Q: What does r²SCAN with the RPA's correction give for a neutral Ta vacancy in ScTaRu2 (Fm-3m)?
A: The V_Ta formation energy (RPA-corrected) is 4.25 eV.